Task: estimate the PET-OMat-S (machine-learned potential) result for PbMgZnSe₃ (space group P3m1).
Answer: C11 46.30 GPa, C12 36.40 GPa, C13 27.54 GPa, C33 66.31 GPa and C44 -32.99 GPa

Task: estimate the MACE-MPA-0 (machine-learned potential) result for NbMoTi₆ (space group P4/mmm) (remark: doubtful: the cell is unstable against strain in DFT).
Answer: C11 99.97 GPa, C12 162.0 GPa, C13 109.5 GPa, C33 201.1 GPa and C44 33.41 GPa

Task: estimate the MACE-MPA-0 (machine-learned potential) result for Ru2CoSi (space group F-43m) (remark: doubtful: the cell is unstable against strain in DFT).
Answer: C11 197.7 GPa, C12 288.1 GPa and C44 9.23 GPa

Task: estimate the SevenNet-l3i5 (machine-learned potential) result for Al₉Tl₃N₂ (space group P3̄m1).
Answer: C11 22.20 GPa, C12 115.8 GPa, C13 37.38 GPa, C33 73.29 GPa and C44 -1.95 GPa

Q: What does rev-vdW-DF2 give for SrGeBr₆ (space group Fm3̄m)?
A: The C11 is 50.17 GPa, the C12 is 3.78 GPa and the C44 is -0.01 GPa.

Task: estimate the GGA-PBEsol result for Sr₂LaTaO₆ (space group R3̄) (lattice fixed to that of Ca₂LaTaO₆).
Answer: C11 259.7 GPa, C12 184.7 GPa, C13 110.9 GPa, C33 201.9 GPa and C44 -29.80 GPa

Task: estimate the MACE-MPA-0 (machine-learned potential) result for Ti₃Ir₂Cu (space group P3̄m1).
Answer: C11 254.0 GPa, C12 163.1 GPa, C13 131.6 GPa, C33 287.6 GPa and C44 19.46 GPa

Q: What does SevenNet-l3i5 (machine-learned potential) give for Hf (space group Pm3̄n)?
A: The C11 is 132.9 GPa, the C12 is 73.38 GPa and the C44 is -2.44 GPa.

Q: What does SevenNet-0 (machine-learned potential) give for Fe₇Al (space group Fm3̄m) (remark: doubtful: the cell is unstable against strain in DFT)?
A: The C11 is 157.8 GPa, the C12 is 159.9 GPa and the C44 is 89.52 GPa.

Q: What does MACE-MPA-0 (machine-learned potential) give for Ti₂CrN (space group R3m)?
A: The C11 is -0.66 GPa, the C12 is 403.1 GPa, the C13 is 75.03 GPa, the C33 is 232.8 GPa and the C44 is 2.08 GPa.

Q: What does GGA-PBEsol give for Ca₃Sc₂O₆ (space group I4/mmm) (lattice fixed to that of Ca₃Ga₂O₆)?
A: The C11 is 193.6 GPa, the C12 is 240.8 GPa, the C13 is 127.4 GPa, the C33 is 242.6 GPa and the C44 is 37.29 GPa.

Q: What does SevenNet-0 (machine-learned potential) give for Cs₂O (space group R3̄m)?
A: The C11 is 21.34 GPa, the C12 is 8.22 GPa, the C13 is 0.00 GPa, the C33 is 0.00 GPa and the C44 is 0.00 GPa.

Task: estimate the GGA-PBEsol result for CsNa₂TaSe₄ (space group I4̄2m) (lattice fixed to that of CsNa₂VSe₄).
Answer: C11 46.14 GPa, C12 23.13 GPa, C13 13.83 GPa, C33 29.71 GPa and C44 3.45 GPa

Q: What does r²SCAN give for fcc Ta (remark: doubtful: the cell is unstable against strain in DFT)?
A: The C11 is 132.8 GPa, the C12 is 232.8 GPa and the C44 is 82.45 GPa.

Task: estimate the PET-MAD-S 1.6 (machine-learned potential) result for MgAu5Hg2 (space group I4/mmm).
Answer: C11 112.8 GPa, C12 93.32 GPa, C13 84.74 GPa, C33 94.01 GPa and C44 -2.44 GPa

Q: What does PET-OMat-S (machine-learned potential) give for Pb₄ZnSe₃Te₂ (space group R3̄m)?
A: The C11 is 26.18 GPa, the C12 is 71.00 GPa, the C13 is 35.65 GPa, the C33 is 69.12 GPa and the C44 is 11.33 GPa.